First-principles data

## FeCoNi4B6 [#8]
GGA-PBE results
average distance between Co and its 7 nearest neighbours: 2.130 Å
average distance between Fe and its 7 nearest neighbours: 2.131 Å